Calculated properties

Formula	Symmetry	Case	Theory	Remark	Result
Cu<sub>2</sub>HgSiSe<sub>2</sub>Te<sub>2</sub>	Fmm2, no. 42	neutral Si-site vacancy, 32-atom supercell, referenced to the pure elements	r2SCAN	-	ΔE<sub>f</sub> 1.90 eV
Au<sub>7</sub>AgIn<sub>2</sub>Sb<sub>2</sub>	C2/m, no. 12	Ge substituting for Sb, 1 out of 4	PBEsol	-	ΔE<sub>sub</sub> 0.32 eV
Nb3Se5	P1	-	HSEsol	-	computed E<sub>gap</sub> (HOMO-LUMO) 0.000 eV
Pt<sub>4</sub>Au<sub>5</sub>(110) surface	I4/mmm, no. 139	6.0-Å-thick slab	SG4	-	work function φ 5.56 eV
Cd<sub>2</sub>Hg<sub>3</sub>STe<sub>4</sub>	Cm, no. 8	-	PET-MAD-S 1.6 (machine-learned potential)	-	K<sub>0</sub> 40 GPa
BaCaZn(110) surface	C2/m, no. 12	8.5-Å-thick slab	SCAN+rVV10	doubtful: it includes the strain energy of another functional's geometry	E<sub>surf</sub> 0.51 J/m2
Mg<sub>3</sub>Rh<sub>2</sub>NiIn<sub>3</sub>	P-62m, no. 189	-	PBEsol	-	atomic volume 17.2 Å^3/atom
MnGa<sub>3</sub>(100) surface	P4<sub>2</sub>/mnm, no. 136	9.2-Å-thick slab	PBEsol	doubtful	total magnetic moment per atom 0.14 μB per atom
Hf3TiSe5Te3	P3m1	Cl substituting for Se (site 5 of 5), 5% Cl	HSE03	-	density of states within about 0.4 eV of the Fermi energy 0.279 states/eV per atom
WMoSSe3	P21/m	-	PET-OMat-S+D3(BJ) (machine-learned potential)	-	lowest q = 0 optical phonon frequency ν<sub>opt</sub> (minus sign if imaginary) 22.54 cm⁻¹
rhodium (Rh)	R-3m, no. 166	(0001) face, 13.1-Å-thick slab	rMS-RPBEl	-	density of states within about 0.2 eV of the Fermi energy 1.617 states/eV per atom
BaPt<sub>2</sub>Zn<sub>4</sub>	P4<sub>2</sub>/mnm, no. 136	Ir substituting for Pt, 1 out of 8	r2SCAN	-	a-axis lattice constant 7.951 Å; c-axis lattice parameter 4.080 Å; doped-site bond distance d<sub>avg</sub>, averaged over the 6 nearest neighbours 2.590 Å; volume change per atom -0.295 %
Hf<sub>3</sub>Au<sub>5</sub>(110) surface	P4/mmm, no. 123	9.9-Å-thick slab	PBEsol	-	work function φ 4.49 eV
La<sub>2</sub>InGe<sub>2</sub>	P4/mbm, no. 127	Hg substituting for In, 1 out of 6	HISS	-	density of states within about 0.4 eV of the Fermi energy 0.359 states/eV per atom
scrutinyite (lead dioxide)	-	(010) face, 14.8-Å-thick slab	MACE-MPA-0 (machine-learned potential)	-	E<sub>surf</sub> 0.82 J/m2
YSc2Pd4In	R-3m	neutral Sc-on-Y antisite, 32-atom cell	r2SCAN+rVV10	-	density of states within about 0.4 eV of the Fermi energy 0.563 states/eV per atom